Fm-3m AgBr(100) on Pm-3m UO3(100) / r²SCAN+rVV10 / ideal work of separation (W$_{sep}$) 0.419 J/m^2 / shortest distance across the interface 2.26 Å / dipole potential step across the interface -0.220 eV
Pm-3m CsBr(110) on F-43m SiC(110) / r²SCAN+rVV10 / ideal work of separation (W$_{sep}$) 0.654 J/m^2 / shortest distance across the interface 2.56 Å / dipole potential step across the interface -2.74 eV